Calculated properties

Formula & Symmetry & Case & Method & Remark & Result \\
\hline
am-InGaZnO4 & - & O atom (bonded to 1 Ga and 3 Zn; 2.62 Å from the defect) at interstitial H (charge +1; as a hydroxyl; nearest metals Ga at 2.3 Å, Ga at 2.4 Å, Zn at 2.6 Å, Zn at 2.6 Å and Ga at 2.9 Å) & LAK on r2SCAN geometries & such values missed their lab check; a learned potential made the glass & C_Q(¹⁷O) -2.35 MHz \\
SiO2 in non-crystalline form & - & reaction Si-O + H2S → Si-SH + H-O of one molecule with one Si-O bond, attack on Si bonded to 4 O, cleaving one typical 1.61 Å bond to O that bridges 2 Si at 158° & transition-state theory on r2SCAN+rVV10 & not checked against measurements; a learned potential made the glass; may be several orders of magnitude too high; no tunnelling or back reaction & log10 of the rate constant in s⁻¹ from the pre-reaction complex at 25 °C -29.6; log10 per-bond rate (s⁻¹, equilibrated with 1 bar of gas, 25 °C) -31.3 \\
the reaction CH3CH(CH3)C(CH3)CH3* → CH3C(CH3)C(CH3)CH3* + H* on Ru(0001) & - & - & optB88-vdW//rev-vdW-DF2 & not checked against measurements & energy change of the surface reaction, each species adsorbed on its own -0.41 eV \\
stepped Si(001)-(2×1) with rebonded SB steps, H-terminated except at the reaction site & - & reaction C2H2(g) → C2H2* (addition to dangling bonds; one C atom bonds to each site) at the two atoms of the upper terrace's last dimer (bare Si and bare Si), surface supercell of 4.73 nm² & HSE06-D3(BJ)//r2SCAN+rVV10 & not checked against measurements; one of the step's bonds has already formed & E_ads before reaction (negative = bound) -0.76 eV \\
freestanding (110)-oriented HfO2 thin film 8 cation layers thick, cut from the ferroelectric orthorhombic Pca2_1 phase & - & top and bottom surfaces each with 4 adsorbed H2O per 36 Å² cell, polar direction c & r2SCAN+rVV10 & not checked against measurements & ⟨M–O⟩ bond length of 3-coordinated surface O atoms 2.08 Å; average Bader charge of 3-fold coordinated surface O -1.31 e; average bond length d_avg between surface OH and its 1 coordinating cation 2.11 Å; average Bader charge on surface OH species coordinated to 1 metal atom -0.69 e; average M–OH bond length for surface OH coordinated to 2 cations 2.17 Å; average Bader charge per surface OH group with 2 cation neighbors -0.69 e \\
Ge in place of one Rh atom 5.2 Å below the Rh(110) surface & - & - & r2SCAN+rVV10 on rescaled rev-vdW-DF2 geometries & the same calculation in rev-vdW-DF2 missed its lab check on pure metals & ΔE_sub (Ge from Ge(s), Rh to Rh(s)) -0.88 eV \\
MoOCl4 on CH3/Mo(110) at a precoverage of 7.1 CH3/nm² & - & A = 1.12 nm² & rev-vdW-DF2 & the layer rearranges into a higher form than its reference, and a lower one may exist & Bader net charge Q_ads -2.01 e; work function shift upon adsorption 1.32 eV; upper end of the adsorbate's harmonic vibrational spectrum 524 cm-1 \\
Si2N2O & Cmc21 & Ge migration by the interstitial mechanism, path: the lowest for long-range travel along one line, charge +2 & DFT-HSE06 & not checked against measurements & lowest principal component of the activation elastic dipole tensor, transition state minus the orientation average of the ground state (positive if the crystal expands) -1.2 eV; ΔP_2 (ΔP_1 ≤ ΔP_2 ≤ ΔP_3), principal values of the saddle-point elastic dipole minus the orientation-averaged ground-state dipole, positive = expansive -1.2 eV; largest principal value of the saddle-point elastic dipole tensor relative to the orientationally averaged ground-state dipole tensor (positive for lattice expansion) 9.6 eV \\
bare tungsten(110) & - & reaction MoCl5 → MoCl5* (between the inhibitors) at a full inhibitor layer of butylamine (bound by BuNH2 → C4H10N* + ½ H2; 6.1 per nm²), less one molecule per cell,, supercell area 1.48 nm², p_gas = 10 Pa & transition-state theory on rev-vdW-DF2//r2SCAN+rVV10 & not checked against measurements; from a constrained structure, not a true saddle; its electronic state is in doubt; the adsorbed precursor is ionized, so this holds only at about one per cell; the top may be a constrained point on the way into the layer; with estimated vibrations & log10 of net reaction events per site per second at 250 °C, disregarding competing reactions 2.7; log10 of net reaction events per site per second at 400 °C, disregarding competing reactions 2.2; log10 of net reaction events per site per second at 550 °C, disregarding competing reactions 0.9 \\
a Si dangling bond (backed by two O and one Si) near the interface of SiO2 on Si(110) & - & 1.4 Å into the amorphous SiO2 from interface 1, total charge 0, reaction: Si• + HCl → Si-Cl + H & DFT-r2SCAN & one path at one site in one model; only H's modes are counted, with one too many at the saddle; not checked against measurements & ZPE correction to the forward barrier (H) -0.123 eV; forward-barrier shift from zero-point motion with deuterium -0.087 eV; zero-point shift of the backward barrier, protium 0.036 eV; ΔZPE of the reverse barrier with deuterium 0.026 eV; ZPE correction to the reaction energy (H) -0.160 eV; ΔE_ZPE (reaction, D) -0.113 eV \\
molecular O2 at an interstitial site in a-Ga-Zn-O (Ga:Zn atomic ratio 1:2) & - & cavity-adjacent position occupied in the 0 charge state by spin-triplet O2, both O atoms uncoordinated by metal, ε_F at the CBM, chemical potential taken from O2 gas & HSE06 (relaxed in HSE06) & a learned potential made the glass; not checked against measurements, and a related check on crystals missed; without dispersion; one site in one model & defect formation energy, q = 0 0.30 eV \\
N substituting for one Al atom at a depth of 1.1 Å in Al-terminated Al3Ta(110) & - & N displaced from the lattice site after relaxation & RPBE on rescaled rev-vdW-DF2 geometries & the same calculation in rev-vdW-DF2 missed its lab check on pure metals; metastable, as a structure with a displaced host atom lies lower & E_subst for N replacing Al, with μ(N) = E(NH3, gas) − (3/2)E(H2, gas) and μ(Al) = E(solid Al) per atom 2.69 eV; solute segregation energy (zero at the corresponding site 4.0 Å deep, negative where this site is more stable) 0.51 eV \\
reorganized amorphous Si3N4 surface with NH2 and NH terminations after displacement of 2.6 NH2 nm⁻² by Cl & - & reaction NH2(surface) + HCl(g) → Cl(surface) + NH3(g), cell area 1.16 nm² & HSE06//r2SCAN+rVV10 & not checked against measurements; its edge-sharing tetrahedra may be unusually reactive; one patch of a glass that a learned potential made & mean energy of reaction for building up this coverage from zero -0.42 eV; mean ΔE_rxn from 1.7 nm⁻² up to this coverage -0.29 eV \\
unsupported (111) nanosheet comprising 4 cationic layers of orthorhombic Pbcn-Hf0.5Zr0.5O2 & - & clean slab, Hf and Zr on alternating planes, indexed to a 4.9 × 5.7 × 5.2 Å bulk cell & r2SCAN+rVV10 & not checked against measurements; it may have no barrier to the lower form; only metastable; the k-mesh can miss a band edge & ionization potential (IP) at the face with the higher vacuum level 7.04 eV; ionization potential (IP) at the face with the lower vacuum level 6.92 eV; electron affinity E_ea of the termination with the higher vacuum energy 2.74 eV; electron affinity (EA) on the lower-vacuum-level side 2.62 eV; theoretical bandgap (counting any surface states) 4.30 eV \\
amorphous gallium zinc oxide with an atomic Ga:Zn ratio of 2:1 & - & Zn atom (neighbours O at 1.93, 1.94 and 2.03 Å; nearest metal Ga at 2.64 Å; 3.05 Å from the defect) at an O vacancy holding one H (charge 0; as H on metal; the missing O was bonded to 2 Ga and 1 Zn; nearest metals Ga at 1.9 Å, Ga at 2.0 Å, Zn at 2.1 Å, Ga at 2.6 Å and Zn at 3.1 Å) & HSE06 on r2SCAN geometries & a learned potential made the glass; this form is never the stable one in HSE06 & s-orbital spin population in the atom's PAW sphere 0.043 electrons; α minus β p-electron population in the atom's PAW sphere 0.049 electrons; n_d↑ − n_d↓ in the atom's PAW sphere 0.015 electrons \\
titanium mononitride & Fm-3m, #225 & bound Cl–vacancy pair, with the vacancy on the Ti site,, Cl coordination: 6 N + 4 Ti & PBEsol on rescaled r2SCAN geometries & not checked against measurements; the small cell strains the interstitial, raising its energy & binding energy of interstitial chlorine to the vacancy excluding ZPE (positive for attraction) 2.68 eV; E_b(Cl–vacancy) for interstitial Cl (positive = bound, incl. r²SCAN ZPE) 2.68 eV \\
initially bare monoclinic ZrO2(-111), after adsorbing 5.3 HBr per nm² & - & removal of one surface atom as ZrBr4(g), 1.33 nm² cell & rev-vdW-DF2//r2SCAN+rVV10 & not checked against measurements; a rebuilt layer, which a real surface needn't reach; an upper bound & E_rem, lowest value among the sites found, any ligands sourced from the surface 6.17 eV \\
surface decomposition of SiH3Br* to SiH2Br* + H* on the Si termination of TiSi2(111) in the C54 phase & - & - & harmonic transition-state theory on rev-vdW-DF2 & this method missed its lab check on barriers; a pose with a barely broken bond is lower; the saddle is mainly another motion than the bond's breaking & log10 of the forward rate constant in s⁻¹ at 200 °C 11.0; log10 of the forward rate constant in s⁻¹ at 300 °C 10.9; log10 of the forward rate constant in s⁻¹ at 400 °C 10.9 \\
(0001)-oriented α-Al2O3 with its surface hydroxylated to 15.3 bridging OH per nm² & - & C atom (in C8H11O2Si; bonded to 2 C and Si) of the adsorbed product of the step O-H* + SiPh(OMe)3 → O-SiPh(OMe)2* + MeOH, 0.73 nm⁻² coverage & PBEsol ΔSCF on r2SCAN+rVV10 geometries & its lab check passed, but had no case like this; the product may have lower forms & C 1s core ionization energy (relative to the vacuum level of the surface with no adsorbate, calibrated using one experimental peak) 288.94 eV \\